1. α-cristobalite SiO2(101) with 4.9 Si-CH3 per nm², Cl atom (bonded to Al) of intact adsorbed AlMe2Cl, coverage 0.61 per nm²: r²SCAN ΔSCF on r²SCAN+rVV10 geometries (remark: its lab check passed, but had no case like this) Cl 2p3/2 XPS binding energy referred to the vacuum level of the surface before adsorption and calibrated to a single measured peak 203.31 eV
2. gaseous Rh(Me-amd)(CO)2, name: dicarbonyl(N,N'-dimethylacetamidinato)rhodium: binary-encounter-Bethe (BEB) theory on Hartree-Fock orbitals with an ωB97M-V threshold (remark: not checked against measurements; Hartree-Fock's electronic state may differ from DFT's) Maxwell-averaged electron ionisation rate coefficient ⟨σv⟩ at T_e = 2 eV 7.5e-16 m³/s, Maxwell-averaged electron ionisation rate coefficient ⟨σv⟩ at T_e = 3 eV 4.9e-15 m³/s, Maxwell-averaged electron ionisation rate coefficient ⟨σv⟩ at T_e = 5 eV 2.9e-14 m³/s, Maxwell-averaged electron ionisation rate coefficient ⟨σv⟩ at T_e = 10 eV 1.5e-13 m³/s
3. gallium phosphide (GaP), As substitutional on P, charge state 0, defect concentration 1×10²⁰ cm⁻³, T = 300 K, within the RTA: r²SCAN + T-matrix and Boltzmann transport (remark: this method missed its lab check) frequency up to which the spectral thermal conductivity integrates to 50% of κ_lat 1.8 THz, MFP below which phonons contribute 50% of the lattice thermal conductivity 650 nm
4. CdTe (space group F-43m), intrinsic stacking fault on (111), under 2% compressive biaxial strain in the plane, repeated every 42 Å: HSE06 on r²SCAN geometries (remark: not checked against measurements; a shift away from the gap comes only from the repetition) calculated decrease in band gap -0.003 eV, ΔE_VBM (E_VBM minus that of the perfect crystal) 0.004 eV, conduction band offset relative to the perfect crystal (positive upward) 0.007 eV
5. polar Pca2₁ Hf0.5Zr0.5O2 containing Gd on 6.25% of cation sites together with compensating O-site vacancies on 1.56% of O sites, (111) layer strained biaxially by +1%, random alloy modelled by a single Hf15Zr15Gd2O63 SQS, no domain walls, long axis as 1 and polarization direction as 3, fluorite taken as the nonpolar reference: r²SCAN+rVV10 clamped-ion piezoelectric constant e33 0.59 C m⁻², internal-strain contribution to the piezoelectric constant e33 -1.97 C m⁻², clamped-ion C33 418 GPa
6. HCHO adsorbed on bare NiSi(010), in the setting Pnma, whose b is the shortest axis, coverage 0.89 per nm², intact: r²SCAN+rVV10 (remark: the thin slab distorts; the surface is metastable, as it has a lower form) surface deformation energy 0.28 eV, distortion energy of the adsorbate, E_dist,ads 2.52 eV, interaction energy of the deformed adsorbate and surface -5.55 eV, nonlocal dispersion contribution to the adsorption energy -0.19 eV, ΔZPVE upon adsorption 0.10 eV, highest harmonic wavenumber of the adsorbate 3053 1/cm
7. gaseous SeMe⁻, singlet, anion of: methylselenium: ωB97X-D3(BJ) r(Se-C) 1.971 Å
8. gaseous SrCp2⁻, doublet, anion of: bis(cyclopentadienyl)strontium: ωB97X-D3(BJ) zero-point energy 4.515 eV
9. native copper oxide modeled as Cu2O(100) with 5.6 bridging OH nm⁻², reaction Ru(tmm)(CO)3 → Ru(tmm)(CO)2* + CO (Ru(tmm)(CO)3 = tricarbonyl(trimethylenemethane)ruthenium) at a full inhibitor layer of (dimethylamino)trimethylsilane (bound by SiMe3(NMe2) + H* → SiC3H9* + C2H7N; 2.8 per nm²), 1.43 nm² supercell: rev-vdW-DF2//r²SCAN+rVV10 (remark: not checked against measurements; from a constrained structure, not a true saddle) ΔE_TS (vs. separated reactants) 3.73 eV, transition-state energy relative to the adsorbed state 4.00 eV, TS energy on the inhibited surface relative to that on the uninhibited surface, each at its best site 2.81 eV
10. clean Ge(001)-2×1, reaction SiH4(g) → SiH3* + H* (dissociative adsorption; SiH3 goes to the Ge atom and H to the Ga atom) at the two atoms of one dimer (bare Ge and bare Ga), 2.56 nm² cell: r²SCAN+rVV10 (remark: this method missed its lab check on barriers) forward reaction barrier from the adsorbed state 0.71 eV, relative energy of the transition state (zero = separated reactants) 0.39 eV, activation energy for the back reaction 1.37 eV, effective energy barrier (largest climb from any state to any later state on the path) 0.71 eV
11. thermal ALD of Rh on Rh(111) from Rh(C2H4)2Cp, then H2, doses: 10 Pa for 2 s then 100 Pa for 10 s, with 5 s purges: a mean-field microkinetic model on r²SCAN+rVV10//rev-vdW-DF2 (worse than guessing on published processes) (remark: this model missed its lab check; the model has no sink for the precursor's carbon, so any that stays limits growth; no sign that the precursor is stable; the slab's lower magnetic state isn't used) top of the ALD temperature window over a 50 to 400 °C sweep 400 °C
12. the gas-phase dissociation ZrCl(OH) → Zr(OH) + Cl: r²SCAN-D4//ωB97X-D3(BJ) (remark: not checked against measurements; a ground state's spin is unsure) dissociation energy at 0 K 5.42 eV
13. hydroxylated (-111) surface of monoclinic ZrO2, with 4.5 bridging OH groups per nm², reaction O-[C5H13O2Si]* + MoO2Cl2 → O-MoO2Cl* + [C5H13O2Si]Cl* at a full inhibitor layer of trimethoxy(propyl)silane (bound by Si(nPr)(OMe)3 + H* → SiC5H13O2* + CH4O; 2.3 per nm²), less one molecule per cell,, 1.33 nm² supercell: rev-vdW-DF2//r²SCAN+rVV10 (remark: not checked against measurements) ΔE_TS (vs. separated reactants) -0.07 eV, transition-state energy relative to the adsorbed state 2.01 eV, energy of the adsorbed products relative to the separated reactants -1.09 eV
14. a-InGaZnO (In:Ga:Zn = 1:1:4), O atom (neighbours Zn at 1.97 Å (which has 3 O), Zn at 1.99 Å (4 O), In at 2.12 Å (6 O), Zn at 2.15 Å (4 O); H at 2.24 Å; 2.04 Å from the defect) at an O vacancy holding one H (charge -1; as H on metal; the missing O was bonded to 4 Zn; nearest metals Zn at 1.5 Å, Zn at 1.7 Å, In at 2.1 Å, Zn at 2.7 Å and Zn at 3.3 Å): r²SCAN (remark: such values missed their lab check; a learned potential made the glass; it may ionize in a larger cell; metals trap two of the electrons, and in HSE06 such forms are almost never as stable as charge +1) electric quadrupole coupling constant C_Q of the O-17 nucleus 1.97 MHz, EFG asymmetry parameter η 0.57
15. an isolated pair of neutral F and Na atoms, lowest electronic state found, head-on collision, by centre-of-mass energy: scalar-relativistic PBE0 (remark: not checked against measurements) minimum approach distance at an energy of 1 eV 1.349 Å, minimum approach distance at an energy of 3 eV 1.295 Å, minimum approach distance at an energy of 10 eV 1.172 Å, minimum approach distance at an energy of 30 eV 0.977 Å, minimum approach distance at an energy of 100 eV 0.673 Å, minimum approach distance at an energy of 300 eV 0.4777 Å
16. 5-ML WS2 with AbA/BcB/AbA/BaB/AbA interlayer registry, stacking order: bottom → top, anions: uppercase: optB86b-vdW (remark: not checked against measurements) interplanar spacing across the van der Waals gap between layers 1 and 2 from the bottom 3.067 Å, interplanar spacing across the van der Waals gap between layers 2 and 3 from the bottom 3.066 Å, interplanar spacing across the van der Waals gap between layers 3 and 4 from the bottom 3.075 Å, interplanar spacing across the van der Waals gap between layers 4 and 5 from the bottom 3.076 Å